1. YCsSSe (R3m, rhombohedral): r²SCAN lowest optical phonon at the zone centre (negative if imaginary) 58.37 cm⁻¹, mean lattice thermal conductivity at 300 K 3.038 W/(m K), lattice thermal conductivity across the c axis at 300 K 3.566 W/(m K), lattice thermal conductivity along the c axis at 300 K 1.984 W/(m K), mean lattice thermal conductivity at 300 K with a single isotope of each element 3.058 W/(m K)
2. AgPtBa$_{2}$N (P4/mmm, tetragonal): SOGGA density of states within about 0.2 eV of the Fermi level 0.384 states/eV per atom
3. Ag$_{2}$Cs$_{3}$Cl$_{2}$Br$_{3}$ (I4/mmm, tetragonal): r²SCAN lattice constant a 5.162 Å, lattice constant c 28.09 Å, density 4.104 g/cm³, mean distance to the nearest neighbour 3.056 Å, shortest distance from Br to its first shell of neighbours 2.647 Å, longest distance from Br to its first shell of neighbours 3.999 Å
4. NaCsS (R-3m, rhombohedral): vdW-DF mean electron effective mass 0.32 electron masses